Simulation summary

Q: What does r²SCAN give for AlMoHf in Pnma?
A: The Mo–Al nearest-neighbor distance is 2.61 angstrom and the Hf–Al nearest-neighbor distance is 2.80 angstrom.